First-principles data

Compound; System; Functional; Remark; Result
bare W(110); "reaction HfCp(NMe2)3 → Hf(C5H5)(NMe2)2* + NMe2* (HfCp(NMe2)3 = (cyclopentadienyl)tris(dimethylamido)hafnium) at a full inhibitor layer of methanethiol (bound by MeSH → CH3S* + ½ H2; 8.1 per nm²), less one molecule per cell,, 1.48 nm² cell"; rev-vdW-DF2//r²SCAN+rVV10; "not checked against measurements; from a constrained structure, not a true saddle; the reference layer relaxed to a lower form"; "transition-state energy relative to the separated reactants 4.44 eV; increase in TS energy caused by the inhibitor, relative to the uninhibited surface, each at its best site 6.82 eV"
Ru(0001) (clean surface); "reaction Ru(EtCp)2 → C14H17Ru* + H* (by C-H scission; Ru(EtCp)2 = bis(ethylcyclopentadienyl)ruthenium) at a full inhibitor layer of butanoic acid (bound by nPrCOOH → C4H7O2* + ½ H2; 6.3 per nm²), less one molecule per cell,, simulation cell cross-section 1.57 nm²"; rev-vdW-DF2//r²SCAN+rVV10; "not checked against measurements; an unconfirmed saddle; the inhibitors move aside, over an unknown barrier"; "transition-state energy relative to the separated reactants 2.07 eV; activation barrier relative to the adsorbed state 2.50 eV; increase in TS energy caused by the inhibitor, relative to the uninhibited surface, each at its best site 3.90 eV"
a-Al2O3 with an OH site density of 7.2 sites/nm²; "reaction Ru(tmm)(CO)3 → Ru(tmm)(CO)2* + CO (Ru(tmm)(CO)3 = tricarbonyl(trimethylenemethane)ruthenium) at a full inhibitor layer of acetylacetone (enol) (bound by Hacac + OH* → C5H7O2* + H2O; 3.6 per nm²), less one molecule per cell,, simulation cell cross-section 1.11 nm²"; rev-vdW-DF2//r²SCAN+rVV10; "not checked against measurements; an unconfirmed saddle; one patch of a glass that a learned potential made; the slab has a lower form"; "transition-state energy relative to the separated reactants 1.92 eV; activation barrier relative to the adsorbed state 2.29 eV; increase in TS energy caused by the inhibitor, relative to the uninhibited surface, each at its best site 1.05 eV"
clean TiN(100); "reaction ethanedithiol → C2H5S2* + H* (by S-H scission, with the H going to the surface's N; ethanedithiol = 1,2-ethanedithiol), simulation cell cross-section 1.16 nm²"; r²SCAN+rVV10; this method missed its lab check on barriers; transition-state energy relative to the separated reactants -1.06 eV
amorphous Si3N4 with 4.3 NH2 and 4.3 NH per nm²; "reaction [C4H11N]* + HfCl4 → [C4H11N]·HfCl4 at a full inhibitor layer of butylamine (bound by BuNH2 → C4H11N*; 1.7 per nm²), less one molecule per cell,, 1.16 nm² cell"; rev-vdW-DF2//r²SCAN+rVV10; "not checked against measurements; its edge-sharing tetrahedra may be unusually reactive; one patch of a glass that a learned potential made; the reference layer relaxed to a lower form; the slab has a lower form"; "transition-state energy relative to the separated reactants -0.23 eV; activation barrier relative to the adsorbed state 2.21 eV; adsorbed-product state energy with respect to the isolated reactants -0.40 eV; overall energy change of reaction from isolated reactants to isolated products 0.66 eV"
amorphous SiO2 with 4.1 OH per nm²; "reaction O-H* + HfCp(NMe2)3 → O-Hf(C5H5)(NMe2)2* + HNMe2 (HfCp(NMe2)3 = (cyclopentadienyl)tris(dimethylamido)hafnium) at a full inhibitor layer of bis(dimethylamino)dimethylsilane (bound by SiMe2(NMe2)2 + H* → SiC4H12N* + C2H7N; 2.1 per nm²), less one molecule per cell,, 1.45 nm² cell"; HSE06-D3(BJ)//r²SCAN+rVV10; "not checked against measurements; one patch of a glass that a learned potential made; the reference layer relaxed to a lower form; the slab has a lower form"; "transition-state energy relative to the separated reactants -0.81 eV; activation barrier relative to the adsorbed state 0.14 eV; increase in TS energy caused by the inhibitor, relative to the uninhibited surface, each at its best site 0.85 eV; adsorbed-product state energy with respect to the isolated reactants -1.92 eV; overall energy change of reaction from isolated reactants to isolated products -1.53 eV"
Cu(111) (clean surface); "reaction HfCp2Cl2 → Hf(C5H5)2Cl* + Cl* (HfCp2Cl2 = dichlorobis(cyclopentadienyl)hafnium) at a full inhibitor layer of butanethiol (bound by BuSH → C4H9S* + ½ H2; 6.1 per nm²), less one molecule per cell,, simulation cell cross-section 1.48 nm²"; r²SCAN+rVV10; "not checked against measurements; a surface atom is drawn up, over an unknown barrier; an unconfirmed saddle; its electronic state is in doubt; the inhibitors move aside, over an unknown barrier"; "transition-state energy relative to the separated reactants 1.86 eV; activation barrier relative to the adsorbed state 2.50 eV; increase in TS energy caused by the inhibitor, relative to the uninhibited surface, each at its best site 2.57 eV"
a-HfO2 with an OH site density of 6.7 sites/nm²; "reaction O-H* + HfCpCl3 → O-HfCl3* + CpH (HfCpCl3 = trichloro(cyclopentadienyl)hafnium) at a full inhibitor layer of (dimethylamino)trimethylsilane (bound by SiMe3(NMe2) + H* → SiC3H9* + C2H7N; 2.5 per nm²), less one molecule per cell,, simulation cell cross-section 1.19 nm²"; optB88-vdW//r²SCAN+rVV10; "not checked against measurements; one patch of a glass that a learned potential made"; "transition-state energy relative to the separated reactants -0.33 eV; activation barrier relative to the adsorbed state 1.00 eV; increase in TS energy caused by the inhibitor, relative to the uninhibited surface, each at its best site 0.84 eV; adsorbed-product state energy with respect to the isolated reactants -0.79 eV; overall energy change of reaction from isolated reactants to isolated products -0.64 eV"